| crystal | space group | functional | remark | result |
|---|---|---|---|---|
| HfZr2S6 | P-31m | LDA | doubtful | average electron effective mass 0.59 m_e |
| SrIr₂In₂ | I4/mmm, #139 | SevenNet-l3i5 (machine-learned potential) | - | heat of formation -0.28 eV atom⁻¹ |